DFT results

## amorphous-SiO2/mostly crystalline HfO2 interface with an oxide layer of W at a dose of 10.9×10¹⁴ cations per cm²
DFT-r2SCAN results
remark: a learned potential made the glass; this method failed its lab check
per-cation energy referenced to the corresponding crystalline oxide: 0.324 eV